compound; space group; system; functional; result
L10 MnPt; -; Pt_{Mn}^0, periodic cell with 32 atoms; PBE; "mean outward shift of the defect site's first shell of neighbours 0.020 Å; largest shift of a host atom 0.043 Å"
Al2InO6Y; No. 146; -; PBE; "mean electronic relative permittivity 4.026; long-wavelength refractive index (mean over directions) 2.006; birefringence (extraordinary less ordinary index) -0.085"